First-principles data

Crystal & Case & Functional & Remark & Activation energy from the adsorbed state [eV] & Apparent barrier referenced to separated reactants [eV] & ΔE‡_rev (adsorbed products) [eV] & max(Ej − Ei) over all states i and later states j of the reaction path, including the desorbed state [eV] \\
\hline
SiO2(101) surface (α-cristobalite) bearing 4.9 OH/nm² as single silanols & reaction O-WCl3(OH)* + H2O → O-WCl2(OH)2* + HCl (co-reactant's ligand exchange; following O-H* + WCl5 → O-WCl4* + HCl and then O-WCl4* + H2O → O-WCl3(OH)* + HCl; the grafted W is bonded to one O and one OH of the surface), 1.63 nm² cell & ωB97M-V//r²SCAN+rVV10 & r2SCAN+rVV10 missed its lab check on barriers; a higher saddle may lie on the way; a lower path may exist & 1.15 & -0.02 & 0.14 & 1.41 \\